LDA predicts that an ultrathin sheet of GeSb2Te4 (uniaxial strain of -1% parallel to the shortest primitive vector) has a CBM effective mass of 0.10 mₑ.
GLLB-SC gives CaNaAuGeS4 in C2 (-4.5% biaxial strain in the (010) plane, other dimensions held) a CBM effective mass of 0.56 mₑ.